DFT results

1. Cu2STe (space group P-4m2): PET-OMat-S (machine-learned potential) minimum optical phonon frequency ω_min at the Γ point (imaginary modes negative) 73.67 cm^-1
2. CrTa₄ (space group No. 166): PBEsol minimum optical phonon frequency ω_min at the Γ point (imaginary modes negative) 125.3 cm^-1
3. LiCa2AsO (space group P4/mmm): MACE-MPA-0 (machine-learned potential) minimum optical phonon frequency ω_min at the Γ point (imaginary modes negative) 81.50 cm^-1
4. Sc3GeSe2 (space group Immm): LDA minimum optical phonon frequency ω_min at the Γ point (imaginary modes negative) 108.8 cm^-1
5. Cu₂CaSiS₄ (space group No. 121): HSEsol minimum optical phonon frequency ω_min at the Γ point (imaginary modes negative) 67.52 cm^-1
6. Mg2Cd3Se3Te2 (space group R3m), -3.6% uniaxial strain along [0001], other dimensions held: r2SCAN minimum optical phonon frequency ω_min at the Γ point (imaginary modes negative) 20.37 cm^-1
7. AuCa₂O₂I (space group No. 166): r2SCAN minimum optical phonon frequency ω_min at the Γ point (imaginary modes negative) 57.97 cm^-1, average κ_L at 300 K 4.892 W m-1 K-1, κ_L perpendicular to c at 300 K 5.725 W m-1 K-1, c-axis lattice thermal conductivity at 300 K 3.225 W m-1 K-1, isotropic average of the lattice thermal conductivity tensor at 300 K in the absence of isotopic disorder 4.926 W m-1 K-1
8. Hg₂Cs (space group No. 74): PBEsol minimum optical phonon frequency ω_min at the Γ point (imaginary modes negative) 26.27 cm^-1
9. ZnCd₃S₃Te (space group No. 156), biaxial ε_∥ = -3%, (0001) plane: PBEsol minimum optical phonon frequency ω_min at the Γ point (imaginary modes negative) 20.22 cm^-1
10. Nb₈AsP₇ (space group No. 35), biaxial ε_∥ = -0.8%, (010) plane: r2SCAN minimum optical phonon frequency ω_min at the Γ point (imaginary modes negative) 94.58 cm^-1
11. Ca3GaAsO3 (space group P63/mmc): PBEsol minimum optical phonon frequency ω_min at the Γ point (imaginary modes negative) -214.7 cm^-1
12. BaCsSb (space group No. 129): PET-OMat-S+D3(BJ) (machine-learned potential) minimum optical phonon frequency ω_min at the Γ point (imaginary modes negative) 37.82 cm^-1